Calculated properties

Crystal  Space group  Case  Functional  Density of states within about 0.2 eV of the Fermi level [states/eV per atom]
Y2Zn2Al  #127  (1 0 0) surface, d_slab = 10.4 Å  r2SCAN meta-GGA  0.892